First-principles data

transition-state theory on rev-vdW-DF2//r2SCAN+rVV10 gives the reaction O-H* + MoO2Cl2 → O-MoO2Cl* + HCl at a full inhibitor layer of trimethoxy(phenyl)silane (bound by SiPh(OMe)3 + H* → SiC8H11O2* + CH4O; 2.1 per nm²) on a-SiO₂ with a surface OH coverage of 4.1 per nm² (1.45 nm² periodic slab, gas held at 10 Pa) (remark: not checked against measurements; one patch of a glass that a learned potential made; the slab has a lower form; with estimated vibrations) a Arrhenius activation energy of the reaction from the adsorbed state (400 °C) of 0.47 eV, a log10 of the rate constant of the reaction from the adsorbed state in s⁻¹ (400 °C) of 9.7, a log10 of the reverse rate constant in s⁻¹ (400 °C) of 10.9 and a log10 of the reaction probability per collision (400 °C) of -5.3.